Calculated properties

P4mm PbTiO3(001) ferroelectric capacitor with RuO2-terminated SrRuO3(001) top and bottom electrodes in short circuit, 17 cation planes thick, ending in PbO, cubic perovskite SrRuO3 strained to fit the film, abrupt single-domain model, with Sr in place of all the outermost cations at its top interface, polarized away from the top interface
functional: r2SCAN+rVV10
remark: not checked against measurements; sensitive to spin; a band edge is near the Fermi level in r2SCAN+rVV10, so carriers may spill into the film
electric displacement field in the film's middle: 51.1 μC/cm²